Computed values

When Ge5Si (P3m1) (-0.8% uniaxial strain along [0001]) is calculated with r2SCAN-L, the calculated band gap is 0.45 eV. When SrSn2N2 (R-3m) is calculated with rev-vdW-DF2, the calculated band gap is 0.66 eV. When In4GaPAs4 (Imm2) is calculated with r2SCAN+SOC, the calculated band gap is 0.22 eV. We ran HISS on Pt3In2Cu (P-3m1) (on the lattice of Pt3Ag2Cu) and found that its calculated band gap is 0.00 eV. We ran LAK on CsTlIn2I4 (P2/m) (+1% uniaxial strain along [010], other dimensions held) and found that its calculated band gap is 2.26 eV. We ran HSE06 on Ga2AlP2N (I-4m2) and found that its calculated band gap is 1.53 eV. We ran r2SCAN on CaMgSeS (Amm2) and found that its calculated band gap is 3.23 eV. We ran PBEsol on Mg4ZnCdS6 (C2/m) (at 15 GPa) and found that its calculated band gap is 1.71 eV.